First-principles data

crystal; system; method; remark; atoms-in-molecules (AIM) charge on the Hf undergoing attack [e]; leaving O Bader charge [e]
Hf2Si2O5N2 (amorphous); reaction Hf-O + NH3 → Hf-NH2 + H-O of one molecule with one Hf-O bond, at one 1.89 Å bond picked as typical, with the attacked Hf bonded to 3 O and 2 N, and the leaving O to 1 Si and 1 Hf at an angle of 157° to the bond, before the molecule comes; r2SCAN+rVV10; a learned potential made the glass; 2.54; -1.45